Calculated properties

Formula	Space group	Case	Theory	Workfunction [eV]
Y6FeSb2	P-62m	(10-10) surface, ending in Y over Sb and Y	r²SCAN+rVV10	3.12
Pr₅B₂C₅ (0 0 1)	P4/ncc	Pr₄C termination above 4 C	r2SCAN meta-GGA	2.72
V₃As₂ (1 0 0)	P4/m	As (out of VAs) termination above V, V, As, 2 V, As, V, V, As, VAs and V	r2SCAN meta-GGA	4.38
Nb₂VSe₄ (4 0 -1)	C2/m	Se termination above Se, V and Nb	r2SCAN meta-GGA	5.28
Cu₂CdIn₂Se₅ (0 0 1)	Cm	a half layer of Cu termination above Se	r²SCAN+rVV10	4.97
CePdIn4	Cmcm	(112) surface, ending in In over Pd and CeIn2	r2SCAN meta-GGA	4.01
Y₃Au₂In (0 0 1)	P4/mmm	Y termination above Au	r2SCAN meta-GGA	3.25
La4Rh3	I-43d	(211) surface, ending in half a plane of La over La and Rh	r2SCAN meta-GGA	2.52
Ni₃Sn (1 0 0)	Pmmn	Ni₃Sn termination above Ni₃Sn	r2SCAN meta-GGA	4.79
ordered NiGe₀.₇₅Si₀.₂₅ (1 0 -1)	Pm	a half layer of Ge termination above Ge and Si	r2SCAN meta-GGA	4.78
Gd₂CBr (0001)	P6₃/mmc	Br termination above Gd	r2SCAN meta-GGA	4.82
Ti7P4	C2/m	(001) surface, ending in Ti over TiP	r2SCAN meta-GGA	3.55
D022 VPd₃ (0 0 1)	-	a half layer of Pd termination above VPd	r2SCAN meta-GGA	4.48
epsilon-Fe₅Al₈ (1 0 0)	-	a half layer of Fe termination above 2 Al	r2SCAN meta-GGA	4.41
Tb₃Tl₅ (1 1 0)	Cmcm	a half layer of Tl termination above Tl	r2SCAN meta-GGA	3.75
NdNiAl (0001)	P-62m	Nd₃Ni termination above Ni₂Al₃	r2SCAN meta-GGA	3.06
Tm2Pt	Pnma	(100) surface, ending in Tm over Pt	r2SCAN meta-GGA	2.93
EuCr₂As₂ (1 0 1)	I4/mmm	As termination above Cr	r2SCAN meta-GGA	4.52
ScPtIn (11-21)	P-62m	a half layer of Pt termination above In	r2SCAN meta-GGA	4.16
Y₃Mg₂Au₃In (1 3 1)	Amm2	2 Au termination above 2 Y	r2SCAN meta-GGA	3.54
TiTa₃O₆ (21-34)	R-3	TiTa₃O₆ termination above TiTa₃O₆	r²SCAN+U	3.10
Ca6Sn2Ge	P-62m	(10-10) surface, ending in half a plane of Ca2Ge over Ca	r2SCAN meta-GGA	2.58
YPdIn (10-10)	P-62m	a half layer of YPdIn termination above In	r2SCAN meta-GGA	3.85
Ru₂Pt₃ (0001)	R-3m	Pt termination above Pt and Ru	r2SCAN meta-GGA	5.84
La₂RhAl₃ (0001)	P6₃/mmc	a half layer of Rh termination above La	r2SCAN meta-GGA	2.23
NiPt₃ (1 0 1)	I4/mmm	Pt termination above Pt and Pt	r2SCAN meta-GGA	5.40
Th3P4-type Nd₃S₄ (1 0 0)	-	a half layer of S termination above 2 Nd	r2SCAN meta-GGA	2.56
half-Heusler MgNiSb	F-43m	(100) surface, ending in MgSb over Ni	r2SCAN meta-GGA	3.96
La₂MgPt₄Si₃ (1 0 0)	P-4m2	LaPt₂Si₂ termination above LaMgPt₂Si	r2SCAN meta-GGA	3.91
Ga₄As₃N (1 1 1)	P-43m	Ga termination above As₃N	r2SCAN meta-GGA	5.45
half-Heusler ScAuSn (3 1 1)	-	a half layer of Au termination above Sn	r2SCAN meta-GGA	4.26
Ce₄Tm₁₁S₂₂ (2 0 -1)	C2/m	S termination above CeS (out of CeS₃) and Tm	r2SCAN meta-GGA	3.38